Compound, Space group, System, Method, D(E) averaged from about 0.4 eV below to about 0.4 eV above E_F [states/eV per atom]
Ta2NbMo2S10, P1, "Sb substituting for S (site 5 of 10), 1 in 20", r2SCAN+rVV10+SOC, 0.386
triclinic Al4Ni4CoTi, "P1, triclinic", -, PBEsol, 0.563
monoclinic ReMoS3Se, "Cm, monoclinic", "neutral S vacancy defect (Vac_{S}) (site 3 of 6), 24-atom cell", r2SCAN+D3(BJ), 0.355
monoclinic Ga4Ag8Sr, "C2/m, monoclinic", -, r2SCAN+SOC, 0.290